Calculated properties

- diamond cubic Si, tellurium-carbon pair (Te(Si)–C(i)), charge +2: r2SCAN meta-GGA (remark: such values missed their lab check; one k-point can split like atoms by about 0.3 eV; the frozen core may make Si's shifts 10 to 20% too large) initial-state ΔE_B(Si 2p) w.r.t. perfect crystal (one atom at r = 3.8 Å from defect center, higher-valued of 2 site types at this r) 1.25 eV, initial-state Si 2p core-level binding-energy shift relative to the perfect crystal (single atom 4.0 Å from the defect center, lower value of the 2 inequivalent sites at that distance) 0.99 eV, initial-state ΔE_B(Si 2p) w.r.t. perfect crystal (one atom at r = 4.0 Å from defect center, higher-valued of 2 site types at this r) 1.11 eV, initial-state Si 2p core-level binding energy shift relative to the pristine crystal for an atom 4.1 Å from the defect center 0.32 eV, initial-state Si 2p core-level binding energy shift relative to the pristine crystal for an atom 4.3 Å from the defect center 0.45 eV, initial-state Si 2p core-level binding energy shift relative to the pristine crystal for an atom 4.5 Å from the defect center 1.01 eV